Calculated properties

HSE06 run on O-vacancy defect near the interface of an amorphous Al2O3 film on amorphous In3GaZn2O8, z = 3.2 Å into a-Al2O3 (z = 0 at interface 2), bonding neighbors: 3 Al (remark: one site in one model; shallow levels aren't counted; a nearby site is lower; a lower state of another sort isn't counted; a lower structure may be missing) finished: stable charge across the gap of amorphous In3GaZn2O8 = 2 e